{"compound": "Rb5As2I2", "space_group": "Cmce", "method": "r²SCAN+rVV10", "enthalpy of formation [eV per atom]": -1.0}
{"compound": "V5FeIr4", "space_group": "P4/mmm", "method": "DFT-r2SCAN", "enthalpy of formation [eV per atom]": -0.4}
{"compound": "SrThP2S8", "space_group": "P42/mbc", "method": "r²SCAN+rVV10", "distance between the nearest phosphorus and sulfur atoms [Å]": 2.00, "distance between the nearest thorium and sulfur atoms [Å]": 2.83, "distance between the nearest strontium and sulfur atoms [Å]": 3.10}
{"compound": "SrHfZr2N4", "space_group": "R3m", "method": "DFT-r2SCAN", "reflectance (λ = 450 nm) [%]": 14, "reflectance (λ = 550 nm) [%]": 31, "reflectance (λ = 633 nm) [%]": 73, "reflectance (λ = 650 nm) [%]": 74}
{"compound": "Ba3MnTa4O15", "space_group": "P4/mbm", "method": "DFT-HSE06", "calculated Eg (direct) [eV]": 2.19, "calculated band-gap energy (incl. SOC) [eV]": 2.19}
{"compound": "Ba3CaCu", "space_group": "Pm-3m", "method": "DFT-r2SCAN", "mean Bader atomic volume of barium [Å3]": 43.5, "mean Bader atomic volume of calcium [Å3]": 88.2, "mean Bader atomic volume of copper [Å3]": 41.2}
{"compound": "Li3TbBi2S6", "space_group": "C2/m", "method": "DFT-r2SCAN", "average electron effective mass [mₑ]": 0.53}
{"compound": "CH6O8P2Pu", "space_group": "P21/c", "method": "r²SCAN+rVV10", "hole mass mh at 17 degrees from [101] [mₑ]": 6.5, "mh* (20° from a) [mₑ]": 32, "b-axis hole effective mass [mₑ]": 32}